gaseous WSCl2, name: dichlorosulfidotungsten | binary-encounter-Bethe (BEB) theory on G0W0 levels//ωB97X-D3(BJ) (remark: not checked against measurements; a ground state's spin is unsure) | total ionization cross section at an incident electron energy of 10 eV: 0.136 Å² | total ionization cross section at an incident electron energy of 12 eV: 0.715 Å² | total ionization cross section at an incident electron energy of 15 eV: 3.08 Å² | total ionization cross section at an incident electron energy of 20 eV: 7.09 Å² | total ionization cross section at an incident electron energy of 30 eV: 12.0 Å² | total ionization cross section at an incident electron energy of 50 eV: 15.4 Å²
Ca adatom on a free-standing 1T-SnS2 monolayer containing a single top-layer S vacancy, where it lands from above, in a periodic sheet of 47 atoms | HSE06+rVV10 on r2SCAN+rVV10 geometries | E_HOMO vs. vacuum level on the side with the atom: -5.57 eV | energy of the lowest unoccupied state referenced to the atom-side vacuum level: -4.20 eV
In-for-W substitution in amorphous Ni55W45, mean over sites | DFT-r2SCAN (remark: not checked against measurements; a learned potential made the glass; only 1 site gave a value; sites were chosen for an easy hop of the host's atom) | solute–vacancy binding energy for an adjacent W vacancy (positive = attraction): 0.70 eV
AlTa2C (P63/mmc), N bound to the C vacancy, N next to 6 Ta, including the vacancy's formation, N taken from NH3 with release of H2, removed C referred to the pure element | RPBE on rescaled r2SCAN geometries (remark: not checked against measurements) | E_sol (no ZPE): 0.93 eV | zero-point-corrected dissolution energy (zero-point term from r²SCAN): 0.53 eV
amorphous indium-gallium oxide (1:2 In:Ga), Ga atom (bonded to 4 O; to 5 O without the defect; 3.05 Å from the defect) at interstitial H (charge -1; as a hydroxyl; nearest metals In at 2.5 Å, In at 2.5 Å, In at 2.5 Å, Ga at 2.9 Å and Ga at 3.1 Å) | DFT-r2SCAN (remark: not checked against measurements; a learned potential made the glass; metals trap two of the electrons, and in HSE06 such forms are almost never as stable as charge +1; includes a lasting rearrangement of the glass; without the cell's charged background, about 0.2 eV higher per unit of positive charge; with the core hole its sign may differ) | ΔEB(Ga 1s, initial state) with respect to the pristine-film Ga average: 0.26 eV | Ga 1s binding energy shift in the initial-state approximation, relative to the same atom without the defect: -0.05 eV
adsorbate-free rutile-type TiO2(110), ordered monolayer of the carboxylic acid C13H10O2 (R-COOH → RCOO* + H*, R = biphenyl-4-yl, H* on a surface anion), 3.49 molecules per nm², 2 per cell | rev-vdW-DF2 (remark: this kind of calculation missed its lab check; sensitive to the slab's thickness; such changes were mostly too negative) | work function shift ΔΦ on coating (vacuum-level step, excluding band bending): -1.73 eV
hydrogenated amorphous silicon carbonitride (SiCN:H) with 21% H (modelled as Si46N32C26H28), reaction Si-H + H2 → Si-H + H2 of one molecule with one Si-H bond, at the bond with the lowest transition state found | PBE0-D3(BJ) on r2SCAN+rVV10 geometries (remark: barely checked against measurements; the glass is a bond-switching model; this glass's gap and easiest reactions may be those of defects; probably about 0.2 eV too low, to judge by coupled cluster on molecules) | barrier to reaction from the molecule's energetically most favourable state beside the bond: 2.28 eV
clean (100) surface of TiN, surface Ti atom (bonded to 5 N, and to O of the adsorbate; level with the adsorbate-free surface's top heavy atom) beside intact adsorbed WOCl4, coverage 0.86 per nm² | r2SCAN ΔSCF on r2SCAN+rVV10 geometries (remark: its lab check passed, but had no case like this; its calibration, in a metal, may not carry over) | Ti 2p3/2 core-level binding energy (CLBE, Fermi-level reference, aligned to one measured peak): 455.00 eV